DFT results

Compound & Space group & Case & Method & Surface energy [J/m²] \\
\hline
(110) Co1 Cu1 Ti2 surface & Fm-3m, #225 & 8.4 Å thick & r2SCAN & 1.76 \\